{"formula": "Al substituting for Ti at the Σ3 (112)[1-10] symmetric tilt grain boundary in rock-salt TiN", "case": "Ti substitutional site, 1.2 Å off the boundary plane, 1 solute/0.88 nm²", "xc": "r2SCAN", "remark": "not checked against measurements", "energy of the segregated solute minus that of the solute on a substitutional site in bulk TiN [eV]": -0.08}